Computed values

[GGA-PBE] (100)-oriented B27 titanium monosilicide surface, 9.7 Å film: work function = 2.96 eV
[WC] (001)-oriented rock-salt titanium mononitride surface (Fm-3m), 19.1 Å film: work function = 3.00 eV; vs experiment: TiN (Fm-3m): work function = 3.74 eV (approximate value)